DFT results

[r²SCAN+rVV10] monoclinic (P21/c) ZrO2 with Sn on 25% of the cation sites, stress-free, one quasi-random Zr24Sn8O64 cell: mass density ρ = 6.125 g/cm3, effective polar phonon frequency ω_eff = 328 1/cm
[PBEsol on r²SCAN+rVV10 geometries] Nb_Ti at the 180° domain wall parallel to (100) in the tetragonal phase of PbTiO3, with a and b clamped to SrTiO3, charge +1, defect at (0.5, 0.5, 0.5) of the non-polar parent's cell, one defect per 145 Å² of wall, wall moving held flat (remark: not checked against measurements): domain-wall propagation barrier in the absence of the defect, at equal wall area = 0.756 eV
[r²SCAN+rVV10//rev-vdW-DF2] reaction Ru(Me-amd)* + H* → Ru* + HMe-amd* on Al-terminated RuAl(100), HMe-amd: N,N'-dimethylacetamidine, Me-amd: N,N'-dimethylacetamidinate (remark: the same calculation in rev-vdW-DF2 missed its lab check; the saddle is only one stage's, and another may be higher; a lower path, on which other bonds change too, may exist; DFT didn't follow the whole path): E_a relative to separately adsorbed reactants = 1.35 eV
[rev-vdW-DF2] interstitial N at the coincidence interface of tetragonal MoSi2(110) with two sheets of graphene, one solute atom per 0.71 nm², matched at 4:13 surface cells, rotated by 13.9°, graphene strained by 2.1% and 1.8% (remark: the same calculation in r2SCAN missed its lab check; an idealized interface, with no sites tried inside the graphene): change in Griffith work of interfacial separation per solute atom (Rice-Wang, negative if embrittling), solute on the MoSi2 fracture surface = -0.17 eV